DFT results

Ba4PI2Br3 (space group Cm) was studied in DFT-r2SCAN (remark: doubtful: the cell and its end members may not have kept one structure), where its mixing energy relative to Ba4PI5 and Ba4PBr5 in the C2/m structure equals 10.99 meV/atom.